compound & symmetry & method & result \\
\hline
monoclinic Ba2Ca13Pt6In3 & C2/m & DFT (r2SCAN) & ΔEf -0.76 eV/atom \\
rhombohedral GaCrSe3 & R3m & r²SCAN+rVV10 & bulk modulus 44 GPa \\
orthorhombic BaMgTe2 & Pnma & hybrid DFT (HSE06) & calculated Eg (direct) 2.40 eV; calculated energy gap including spin-orbit interaction 2.19 eV \\
monoclinic ordered In0.5Al0.5P & Cm & HSE06 with spin-orbit coupling where it matters, averaged at 300 K, over all directions & avg. mh* at the HSE06 level 0.68 m_0 \\